Computed values

[PBEsol] Co2HfZr2S8 (C2/m, monoclinic), using the Mn2HfZr2S8 cell parameters: density of electronic states g(E) within roughly 0.4 eV on either side of the Fermi level = 0.617 states/eV per atom, spin polarisation near the Fermi level = -27.88 %, maximum atom-resolved spin moment = 1.052 Bohr magnetons
[r²SCAN] Nb5Ir7 (Pmm2, orthorhombic), +2.4% (001) biaxial strain: density of electronic states g(E) within roughly 0.4 eV on either side of the Fermi level = 0.823 states/eV per atom, strain energy = 24.55 meV/atom, mean in-plane stress σ∥ (positive = tensile) = 9.629 GPa
[MS1] La2Pd4Si4ON (P4/mmm, tetragonal): density of electronic states g(E) within roughly 0.4 eV on either side of the Fermi level = 0.386 states/eV per atom
[SG4] Ru4PtNi (Pm): density of electronic states g(E) within roughly 0.4 eV on either side of the Fermi level = 1.180 states/eV per atom
[HSE06] Sc3Sb2Te (P63/mmc), +2% uniaxial strain along [1-100]: density of electronic states g(E) within roughly 0.4 eV on either side of the Fermi level = 0.328 states/eV per atom
[r²SCAN] HfNbTaTiC4 (P-1, triclinic), -2.4% biaxial strain in (100), no Poisson relaxation: density of electronic states g(E) within roughly 0.4 eV on either side of the Fermi level = 0.264 states/eV per atom, strain energy = 30.15 meV/atom, mean in-plane stress σ∥ (positive = tensile) = -18.90 GPa
[r²SCAN] Ti7P3 (P63mc, hexagonal): density of electronic states g(E) within roughly 0.4 eV on either side of the Fermi level = 0.869 states/eV per atom
[optB88-vdW] Mo2ReSnS8 (Amm2, orthorhombic): density of electronic states g(E) within roughly 0.4 eV on either side of the Fermi level = 0.297 states/eV per atom